Crystal & Symmetry & Method & Result \\
\hline
PdBa2Si & R3m, #160 & r2SCAN+rVV10 & field gradient Vzz (Pd) 12.1 ×10²¹ V/m²; field gradient's asymmetry (Pd) 0.00; quadrupole coupling size (Pd) 194 MHz; highest NQR line (Pd) 58.2 MHz; field gradient Vzz (Si) -1.75 ×10²¹ V/m²; field gradient's asymmetry (Si) 0.00 \\
PdLa3Ge3 & Imm2, #44 & r²SCAN & field gradient Vzz (Pd) 18.7 ×10²¹ V/m²; field gradient's asymmetry (Pd) 0.14; quadrupole coupling size (Pd) 298 MHz; highest NQR line (Pd) 89.0 MHz \\
RhNbMnSe4 & Cm, #8 & r²SCAN & field gradient Vzz (Mn) -3.14 ×10²¹ V/m²; field gradient's asymmetry (Mn) 0.89; quadrupole coupling size (Mn) 25.1 MHz; highest NQR line (Mn) 6.76 MHz; field gradient Vzz (Rh) -12.3 ×10²¹ V/m²; field gradient's asymmetry (Rh) 0.17 \\
Ca6Si2NH & P21/c & r²SCAN & field gradient Vzz (Si) 1.34 ×10²¹ V/m²; field gradient's asymmetry (Si) 0.86; field gradient Vzz (N) 0.155 ×10²¹ V/m²; field gradient's asymmetry (N) 0.99; quadrupole coupling size (N) 0.076 MHz; highest NQR line (N) 0.076 MHz \\
NaNb3O8 (sodium triniobate) & Pmmn, #59 & r²SCAN & field gradient Vzz (Na) -0.56 ×10²¹ V/m²; field gradient's asymmetry (Na) 0.36; quadrupole coupling size (Na) 1.41 MHz; highest NQR line (Na) 0.721 MHz \\
SnCu2La2Ge & P-6m2, #187 & r²SCAN & field gradient Vzz (La) -1.43 ×10²¹ V/m²; field gradient's asymmetry (La) 0.00; quadrupole coupling size (La) 7.14 MHz; highest NQR line (La) 1.53 MHz; field gradient Vzz (Sn) -1.38 ×10²¹ V/m²; field gradient's asymmetry (Sn) 0.00 \\
K2CeP2O8 & P21/c, #14 & r²SCAN & field gradient Vzz (Ce) 11.9 ×10²¹ V/m²; field gradient's asymmetry (Ce) 0.88 \\
Ba3MgSn2O9 & P-3m1 & r²SCAN & field gradient Vzz (Mg) -0.13 ×10²¹ V/m²; field gradient's asymmetry (Mg) 0.00; quadrupole coupling size (Mg) 0.615 MHz; highest NQR line (Mg) 0.184 MHz; field gradient Vzz (Sn) -0.25 ×10²¹ V/m²; field gradient's asymmetry (Sn) 0.00 \\
LiAsI4 & C2/c & r2SCAN+rVV10 & field gradient Vzz (Li) 0.10 ×10²¹ V/m²; field gradient's asymmetry (Li) 0.07; quadrupole coupling size (Li) 0.097 MHz; highest NQR line (Li) 0.048 MHz; field gradient Vzz (As) 6.56 ×10²¹ V/m²; field gradient's asymmetry (As) 0.46 \\
Zn22Hf & Fd-3m, #227 & r²SCAN & field gradient Vzz (Hf) 0.00 ×10²¹ V/m² \\
La5RhSi2 & Pnma & r²SCAN & field gradient Vzz (Rh) 15.2 ×10²¹ V/m²; field gradient's asymmetry (Rh) 0.52; field gradient Vzz (Si) 1.36 ×10²¹ V/m²; field gradient's asymmetry (Si) 1 \\
C20H15NO & P-1, #2 & r2SCAN+rVV10 & field gradient Vzz (O) -16.5 ×10²¹ V/m²; field gradient's asymmetry (O) 0.04; quadrupole coupling size (O) 10.2 MHz; highest NQR line (O) 3.06 MHz; field gradient Vzz (N) -2.89 ×10²¹ V/m²; field gradient's asymmetry (N) 0.17 \\
C18H12BrN5O & P-1, #2 & r2SCAN+rVV10 & field gradient Vzz (O) -17.6 ×10²¹ V/m²; field gradient's asymmetry (O) 0.26; quadrupole coupling size (O) 10.9 MHz; highest NQR line (O) 3.23 MHz; field gradient Vzz (Br) 73.0 ×10²¹ V/m²; field gradient's asymmetry (Br) 0.14 \\
Fe4LuGe2 & P42/mnm, #136 & r²SCAN & field gradient Vzz (Lu) 6.20 ×10²¹ V/m²; field gradient's asymmetry (Lu) 0.75; quadrupole coupling size (Lu) 523 MHz; highest NQR line (Lu) 105 MHz; field gradient Vzz (Fe) -0.76 ×10²¹ V/m²; field gradient's asymmetry (Fe) 0.67 \\
WRu3 & Pmmn & r²SCAN & field gradient Vzz (W) -5.67 ×10²¹ V/m²; field gradient's asymmetry (W) 0.86 \\
Ba2TeS & R3m & r2SCAN+rVV10 & field gradient Vzz (Te) 3.69 ×10²¹ V/m²; field gradient's asymmetry (Te) 0.00; field gradient Vzz (S) -1.03 ×10²¹ V/m²; field gradient's asymmetry (S) 0.00; quadrupole coupling size (S) 1.73 MHz; highest NQR line (S) 0.866 MHz \\